At the rev-vdW-DF2 level, Al(CH3)3 adsorbed on Rh(111) precovered with 1.3 hfac per nm² (1.57 nm² cell, hfac: hexafluoroacetylacetonate) (remark: this method missed its lab check on clean surfaces; an adsorbed state may be short-lived) shows a binding energy to the surface (negative if bound) of -2.39 eV. At the harmonic transition-state theory on optB88-vdW//rev-vdW-DF2 level, the reaction Mo((CH3)3CN)2Cl2* → Mo(CH3C(CH2)(CH3)N)((CH3)3CN)Cl2* + H* on Mo(110) precovered with 9.1 CO per nm² (supercell area of 1.75 nm²) (remark: the same calculation in rev-vdW-DF2 missed its lab check on clean surfaces' barriers; the surface itself rearranges; the layer rearranges into a higher form than its reference, and a lower one may exist; any barrier to entering the layer is left out; may be too fast, as any rise to the separated fragments isn't counted) shows a log10 of the reactive sticking coefficient at 300 °C, neglecting site blocking by the layer of 0.0. At the r2SCAN+rVV10 level, SiH2(NEt2)2 adsorbed on bare β-Ga2O3(010) (coverage 0.49 per nm², intact) (remark: partly dissociated, with a bond stretched by over 18%; the surface is metastable, as it has a lower form; at best metastable, as a reacted form is lower in r2SCAN+rVV10) shows a surface deformation energy of 1.64 eV, a deformation energy of the adsorbate of 3.25 eV, an interaction energy (E_int) of the distorted fragments, adsorbate and surface of -7.96 eV and a non-local van der Waals contribution to the adsorption energy of -0.85 eV. According to HSE06, a fluorine dopant on a sulfur site (FS) in 2H-MoS2 (remark: this method missed its lab check) has a lowest stable charge state of 0.00 e. At the HSE06 level, a near-interfacial O vacancy in the am-Al2O3/ZnO(11-20) heterostructure (0.8 Å from interface 2 in a-Al2O3, coordinated by 2 Al and 1 Zn) (remark: one site in one model) shows a total spin moment in charge state +2 of 0.00 μ_B and a shortest Al–Zn separation across the vacancy, charge state +2 of 4.04 Å. According to r²SCAN, an O atom (bonded to 3 Ga; 3.55 Å from the defect) at interstitial H (charge -1; as a hydroxyl; nearest metals Ga at 2.4 Å, Ga at 2.6 Å, Ga at 2.7 Å, Ga at 2.7 Å and Ga at 2.8 Å) in a-InGaO (In:Ga = 1:5) (remark: such values missed their lab check; a learned potential made the glass; metals trap two of the electrons, and in HSE06 such forms are almost never as stable as charge +1) has a C_Q(¹⁷O) of 4.16 MHz and an EFG asymmetry parameter η of 0.29. According to r²SCAN, an In atom (bonded to 5 O; to 6 O without the defect; 3.96 Å from the defect) at an O vacancy holding one H (charge -1; as H on metal; the missing O was bonded to 2 In and 1 Ga; nearest metals In at 1.6 Å, Ga at 1.8 Å, In at 2.2 Å, In at 3.5 Å and In at 3.5 Å) in amorphous In-Ga oxide (In:Ga = 2:1) (remark: such values missed their lab check, which had only other elements; a learned potential made the glass; it may ionize in a larger cell; metals trap two of the electrons, and in HSE06 such forms are almost never as stable as charge +1) has a ¹¹⁵In C_Q of 275 MHz and an EFG asymmetry parameter η of 0.67. According to r²SCAN, a Ga atom (neighbours O at 1.83, 1.91, 1.93, 1.96 and 2.16 Å; nearest metal In at 3.13 Å; 2.69 Å from the defect) at interstitial H (charge +1; as a hydroxyl; nearest metals In at 2.6 Å, Ga at 2.6 Å, Ga at 2.7 Å, In at 2.9 Å and In at 2.9 Å) in a-InGaO (In:Ga = 3:1) (remark: such values missed their lab check; a learned potential made the glass) has a ⁷¹Ga quadrupolar coupling constant C_Q of 16.1 MHz and an EFG asymmetry parameter η of 0.29. At the r²SCAN level, Ge-alloyed polar Pca2₁ Hf0.75Zr0.25O2 with Ge on 3.12% of cation sites (fully relaxed, one Hf23Zr8GeO64 SQS, uniform shift-across (SA) switching path through Pbcm, O passing through the cation planes) (remark: not checked against measurements) shows a polarization reversal barrier of 174.5 meV per formula unit, an energy of the switched state relative to the initial state, with the dopant sites unchanged of -0.5 meV per formula unit and a ferroelectric polarization P_s along c, half of the total reversal 2P_s of 73.4 μC/cm2. At the r2SCAN+rVV10 level, the reaction SbH3(g) → SbH2* + H* (dissociative adsorption; SbH2 goes to the Ge adatom and H to the Ge rest atom) at an adatom and the nearest rest atom (bare Ge and bare Ge) on clean Ge(111)-2×2 adatom surface (1.66 nm² supercell) shows a Sb-Ge internuclear distance across the new bond in the optimized product structure of 2.67 Å and a H-Ge internuclear distance across the new bond in the optimized product structure of 1.54 Å. According to r²SCAN, the gallium–carbon complex (GaHf–CO) in ordered Hf0.5Zr0.5O2 (space group Pc) (polar orthorhombic polymorph, (001) planes occupied alternately by hafnium and zirconium, defect of net charge +3 at the oxygen position 2.04 to 2.16 Å from 2 Zr and 2.13 Å from 1 Hf) (remark: such values missed their lab check, which had only other elements) has a Zr 3d binding energy shift relative to defect-free bulk in the initial-state approximation (single atom 3.2 Å from the defect centre) of 0.40 eV, a Zr 3d binding energy shift relative to defect-free bulk in the initial-state approximation (single atom 3.3 Å from the defect centre) of 0.77 eV, a Hf 4f binding energy shift relative to defect-free bulk in the initial-state approximation (single atom 3.8 Å from the defect centre) of 0.44 eV and a Zr 3d binding energy shift relative to defect-free bulk in the initial-state approximation (single atom 3.9 Å from the defect centre) of 0.42 eV. At the harmonic transition-state theory on optB88-vdW//rev-vdW-DF2 level, the SiH2I2* → SiH2I* + I* step on Si-terminated TaSi2(10-12) at a CH3 precoverage of 7.9 nm⁻² (supercell area of 1.53 nm²) (remark: the same calculation in rev-vdW-DF2 missed its lab check on clean surfaces' barriers; the layer has a lower arrangement that the search missed; the surface itself rearranges; a lower path, on which other bonds change too, may exist; the barrier may be too low, as DFT didn't follow the whole path) shows a log10 of the reactive sticking coefficient at 300 °C, neglecting site blocking by the layer of -17.8.